| formula | space group | system | functional | remark | result | measured |
|---|---|---|---|---|---|---|
| Ca$_{3}$Ag$_{3}$SbPAs | P$\bar{6}$ | - | PBEsol | - | highest zone-center phonon frequency of the computed cell 239.2 cm^-1; mixing energy relative to Ca$_{3}$Ag$_{3}$P$_{2}$As and Ca$_{3}$Ag$_{3}$Sb$_{2}$As in the P31m structure 11.81 meV atom⁻¹ | - |
| zinc-blende AlN | - | (110) surface, 9.3 Å film | r2SCAN | - | ionisation energy 5.91 eV | AlN (P63mc): ionisation energy = 9.5 eV (air-exposed epitaxial film, unchanged after sputter and anneal, synchrotron ARUPS) |
| TiZrN$_{2}$ | R$\bar{3}$m | Va$_\text{Ti}^{0}$, 28-atom cell, from the pure elements | PW91 | doubtful: it includes the strain energy of another functional's geometry | defect formation energy 3.11 eV | - |
| SiV$_{2}$MoO$_{10}$ | P$\bar{4}$ | 2D slab, 1 layer | PBE+D3(BJ) | - | energy of cleavage 0.50 J/m^2 | - |